First-principles data

| Compound | Symmetry | Method | D(EF) [per eV per atom] |
|---|---|---|---|
| Ba2Sn8Sb | P-1 | r²SCAN | 0.42 |
| Pd12TaY3 | P4/mmm | r²SCAN | 0.18 |
| Al2La3Si4 | C2/m | r²SCAN | 0.53 |
| CoMgLa4 | C2/c | r²SCAN | 0.95 |
| Ru2Y3Si3 | Cmcm | r²SCAN | 0.38 |
| Ga2Hf | I41/amd | r²SCAN | 0.29 |
| Al3RuGd2 | P63/mmc | r²SCAN | 0.53 |
| AuRhBa5 | C2/c | r²SCAN | 0.53 |